Simulation summary

| Crystal | Symmetry | Case | observed | Method | Remark | Result |
|---|---|---|---|---|---|---|
| CaCu2Al | R-3m | - | - | HSE12s | - | density of states within about 0.2 eV of the Fermi level 0.360 states/eV per atom; mean Fermi velocity 8.674 10⁵ m/s |
| Ni2Sn4Zn | No. 166 | - | - | GGA-PBEsol | - | density of states within about 0.2 eV of the Fermi level 0.383 states/eV per atom |
| BGaZr2 | No. 166 | biaxially strained by +1% in the (11-20) plane, cell otherwise fixed | - | MS0 | - | density of states within about 0.2 eV of the Fermi level 0.471 states/eV per atom; mean Fermi velocity 4.673 10⁵ m/s |
| Sr2RhCoSi2 | P-4m2 | +2.4% biaxial strain in the (001) plane | - | GGA-PBEsol | - | density of states within about 0.2 eV of the Fermi level 0.620 states/eV per atom; mean in-plane stress, positive in tension 3.083 GPa |
| Co2Fe4NiPd | No. 99 | - | - | DFT-LDA | - | density of states within about 0.2 eV of the Fermi level 0.981 states/eV per atom; spin polarisation near the Fermi level -68.71 %; largest spin moment on one atom 2.762 μB |
| AgGa4Ni | No. 123 | - | - | DFT-LDA | - | density of states within about 0.2 eV of the Fermi level 0.367 states/eV per atom |
| CoLa | No. 194 | ε_biax = -0.5% in the (0001) plane | - | r2SCAN meta-GGA | - | density of states within about 0.2 eV of the Fermi level 0.588 states/eV per atom; mean Fermi velocity 4.433 10⁵ m/s; spin polarisation near the Fermi level 16.67 %; largest spin moment on one atom 1.185 μB |
| NiCo6Ag | P4/mmm | at 9 GPa | - | HSE06 hybrid DFT | - | density of states within about 0.2 eV of the Fermi level 0.362 states/eV per atom; spin polarisation near the Fermi level -49.19 %; largest spin moment on one atom 2.128 μB |
| FeMn3Ti4 | No. 123 | ε_biax = +1% in the (100) plane | - | r2SCAN meta-GGA | - | density of states within about 0.2 eV of the Fermi level 0.959 states/eV per atom; energy relative to the unstrained cell 2.798 meV/atom; mean in-plane stress, positive in tension 3.752 GPa |
| Ir4In3Sn3 | P2/m | - | - | rMS-RPBEl | - | density of states within about 0.2 eV of the Fermi level 0.376 states/eV per atom |
| Ru3Ni | I4/mmm | at 2 GPa | - | rMS-RPBEl | - | density of states within about 0.2 eV of the Fermi level 1.297 states/eV per atom; mean Fermi velocity 3.378 10⁵ m/s |
| ReVS2Se2 | P-6m2 | - | - | rVV10 | - | density of states within about 0.2 eV of the Fermi level 0.899 states/eV per atom; spin polarisation near the Fermi level -14.90 %; shear modulus (Hill average) 32.02 GPa; Young's modulus (Hill average) 79.05 GPa; elastic constant C11 121.5 GPa; elastic constant C12 13.72 GPa |
| Ni3AuIn2 | P6/mmm | -2.4% biaxial strain in the (0001) plane | - | DFT-LDA | - | density of states within about 0.2 eV of the Fermi level 0.756 states/eV per atom; energy relative to the unstrained cell 18.80 meV/atom; mean in-plane stress, positive in tension -8.337 GPa |
| MnCoFe2 | P4/mmm | +1.5% uniaxial strain along [001] | - | DFT-LDA | - | density of states within about 0.2 eV of the Fermi level 1.306 states/eV per atom; mean Fermi velocity 2.278 10⁵ m/s; spin polarisation near the Fermi level -1.39 %; largest spin moment on one atom 1.996 μB; magnetocrystalline anisotropy (positive for an easy axis) 0.059 meV/atom; magnetocrystalline anisotropy per volume (positive for an easy axis) 0.907 MJ/m³ |
| CGaMo2 MAX phase | - | -0.75% [11-20] uniaxial strain | - | r2SCAN+rVV10 | - | density of states within about 0.2 eV of the Fermi level 0.533 states/eV per atom |
| PdSn4 | No. 68 | uniaxially strained by +3% along [100], zero transverse strain | - | WC | doubtful | density of states within about 0.2 eV of the Fermi level 0.430 states/eV per atom |
| AuCuInZr | No. 216 | - | - | MGGAC | - | density of states within about 0.2 eV of the Fermi level 0.362 states/eV per atom |
| HfPt6Y | No. 123 | - | - | r2SCAN meta-GGA | - | density of states within about 0.2 eV of the Fermi level 0.445 states/eV per atom |
| Cr2Mo4Ta3 | No. 164 | +1.5% [1-100] uniaxial strain | - | GGA-PBEsol | - | density of states within about 0.2 eV of the Fermi level 0.583 states/eV per atom; energy relative to the unstrained cell 2.324 meV/atom; uniaxial stress, positive in tension 3.255 GPa |
| niobium disulphide | - | free-standing 2D crystal, uniaxial strain εyy = -1%, y in-plane and ⊥ shortest lattice vector | - | MS2 | - | density of states within about 0.2 eV of the Fermi level 0.617 states/eV per atom |
| Cd2Ni3Pt3 | No. 47 | spin polarization neglected | - | r2SCAN meta-GGA | - | density of states within about 0.2 eV of the Fermi level 1.223 states/eV per atom; energy relative to the ferromagnetic start 90.90 meV per Ni atom |
| InSSc2 | No. 166 | -1.5% [1-100] uniaxial strain | - | WC | - | density of states within about 0.2 eV of the Fermi level 0.520 states/eV per atom; mean Fermi velocity 3.882 10⁵ m/s |
| LaRh4Si4Sm | No. 65 | ε_biax = +0.5% in the (010) plane | - | GGA-PBEsol | - | density of states within about 0.2 eV of the Fermi level 1.276 states/eV per atom; spin polarisation near the Fermi level 64.48 %; mean in-plane stress, positive in tension 1.468 GPa |
| FeNi3 | No. 139 | lattice parameters set to FePd3 values | unstrained FeNi3 (Cu3Au type (L1_2), Pm-3m): ordered moment 2.97 μB (for Fe, 298 K, neutron diffraction and magnetization) | HSE06 hybrid DFT | - | density of states within about 0.2 eV of the Fermi level 0.334 states/eV per atom; spin polarisation near the Fermi level -28.42 %; largest spin moment on one atom 3.584 μB |